Computed values

r2SCAN+U gives Ti3Cu3Li5GeO12 (P-1, #2) (remark: without LO-TO splitting) a maximum zone-center phonon frequency (no LO-TO splitting) of 761 cm⁻¹.

r2SCAN+rVV10 gives CdAsP (I2_12_12_1, #24) a compression modulus of 51 GPa.

r2SCAN+U predicts that PtCuO3 (C2/m, #12) has a shear modulus μ of 67 GPa and an elastic modulus of 180 GPa.

r2SCAN+U predicts that WBO3 (P6_3/m, #176) has a volume of 11.8 Å³ per atom.